DFT results

| compound | space group | case | functional | ionization energy [eV] |
|---|---|---|---|---|
| WMoTe4 | Cm, No. 8 | freestanding sheet, 1L | rev-vdW-DF2 | 5.0 |